Task: estimate the LAK result for TaAg3 (Pm-3m, No. 221) (uniaxial strain ∥ [111]: +3%, transverse dimensions constant).
Answer: DOS near E_F (about ±0.2 eV) 1.651 states/eV per atom

Q: What does PBEsol give for HfTa3N4 (P-6m2, No. 187)?
A: The DOS near E_F (about ±0.2 eV) is 0.194 states/eV per atom.

Task: estimate the PBE result for OsFeSb3As (Pm, No. 6) (remark: doubtful).
Answer: DOS near E_F (about ±0.2 eV) 0.228 states/eV per atom

Task: estimate the PBE+D3(BJ) result for P (Cmce, No. 64) (at 1 gigapascals).
Answer: DOS near E_F (about ±0.2 eV) 0.076 states/eV per atom

Q: What does PBEsol give for ZnSn3 (P6_3/mmc, No. 194)?
A: The DOS near E_F (about ±0.2 eV) is 0.479 states/eV per atom.

Task: estimate the PBE result for NaZnSb (P4/nmm).
Answer: DOS near E_F (about ±0.2 eV) 0.102 states/eV per atom

Task: estimate the PBE result for Pb2CuWSe6 (I4/m).
Answer: DOS near E_F (about ±0.2 eV) 0.698 states/eV per atom

Task: estimate the r²SCAN result for CsCl-type RuGa.
Answer: DOS near E_F (about ±0.2 eV) 0.856 states/eV per atom, mean Fermi velocity ⟨v_F⟩ 4.962 10⁵ m/s, Hill shear modulus 102.7 GPa, Hill-averaged Young's modulus 267.8 GPa, C11 332.1 GPa and C12 175.0 GPa

Task: estimate the PBE+D3(BJ) result for ReSTe (P-6m2, No. 187) (at 4 gigapascals).
Answer: DOS near E_F (about ±0.2 eV) 0.847 states/eV per atom

Q: What does PBEsol give for NaCl-type LaP (remark: doubtful)?
A: The DOS near E_F (about ±0.2 eV) is 0.117 states/eV per atom.

Task: estimate the LDA (VWN) result for a two-dimensional structure of HfMoS4 (+0.75% in-plane biaxial strain).
Answer: DOS near E_F (about ±0.2 eV) 0.525 states/eV per atom

Task: estimate the PBE result for Cs2AuTlI6 (P4/mmm, No. 123) (at 4 gigapascals) (remark: doubtful).
Answer: DOS near E_F (about ±0.2 eV) 0.204 states/eV per atom